First-principles data

Calculations on the F_O defect (site 14 of 15) in Magnéli phase Ti8O15 (site fraction 1/30) with MS0 (remark: doubtful: it includes the strain energy of another functional's geometry) yield a substitution energy E_sub of 0.3 eV.
With HSE06, we obtain for the Ag_Pd defect (site 3 of 3) in intermetallic Pd5In6 in C2/m, no. 12 (site fraction 1/15) (remark: doubtful: it includes the strain energy of another functional's geometry) a substitution energy E_sub of 1.4 eV.
With PBEsol, we obtain for the Sc_Cu defect in L10 CuAu (site fraction 1/16) (remark: doubtful: it relaxed to a cell whose proportions differ from the given one's by over 8%) a substitution energy E_sub of -1.6 eV.
With PBEsol, we obtain for the Cd_Lu defect in lutetium copper lead selenide LuCuPbSe3 in Cmcm, no. 63 (site fraction 1/6) a substitution energy E_sub of 4.2 eV.
Calculations on the Ge_Ga defect (site 1 of 3) in intermetallic Sr2Pt3AuGa4 in C222, no. 21 (site fraction 1/12) with BEEF-vdW yield a substitution energy E_sub of 0.2 eV.
Calculations on the Pb_In defect in intermetallic SrAu2In in R-3m, no. 166 (site fraction 1/8) with r2SCAN+rVV10 yield a substitution energy E_sub of 0.5 eV.
With TM, we obtain for Pb substituting for Ga in L12 Fe3Ga in Pm-3m (1 in 8) (remark: doubtful: it includes the strain energy of another functional's geometry) a substitution energy E_sub of 2.4 eV.
With HSE06, we obtain for the Ca_Y defect in intermetallic YRuCu in C2/m, no. 12 (site fraction 1/12) a substitution energy E_sub of 0.7 eV.
Calculations on Ru substituting for Fe (site 2 of 2) in 6H-BaFeO3 in P63/mmc (1 in 6) with optB88-vdW (remark: doubtful: it includes the strain energy of another functional's geometry) yield a substitution energy E_sub of 0.9 eV.
With PBEsol, we obtain for La substituting for Y in Y2IrPt3Al4 in P-4m2 (1 in 8) a substitution energy E_sub of 0.2 eV.
With PBEsol, we obtain for the Cl_S defect (site 1 of 2) in Zn4S2SeTe in Pm, no. 6 (-2.4% biaxial strain in the (001) plane ({10-10} of the parent hexagonal lattice), 1 in 8 substituted) a substitution energy E_sub of 1.3 eV.
Calculations on Ta substituting for Hf in HfPd4Al3 in R-3m (1 in 4) with r2SCAN yield a substitution energy E_sub of 1.4 eV.
With r2SCAN+rVV10, we obtain for the Pt_Pd defect in yttrium palladium germanide YPdGe2 in C2/m, no. 12 (site fraction 1/8) (remark: doubtful: it includes the strain energy of another functional's geometry) a substitution energy E_sub of -0.5 eV.
Calculations on the Re_Ti defect in MoSi2-type PdTi2 in I4/mmm, no. 139 (site fraction 1/18) with SG4 (remark: doubtful: it includes the strain energy of another functional's geometry) yield a substitution energy E_sub of 1.0 eV.
Calculations on the Cu_Zn defect in beryllium zinc telluride Be2ZnTe3 in Cc, no. 9 (site fraction 1/6) with r2SCAN+SOC (remark: doubtful: it includes the strain energy of another functional's geometry) yield a substitution energy E_sub of 1.3 eV.
With r2SCAN, we obtain for the Ru_Si defect in cubic calcium metasilicate perovskite in Pm-3m, no. 221 (site fraction 1/7) a substitution energy E_sub of 6.5 eV.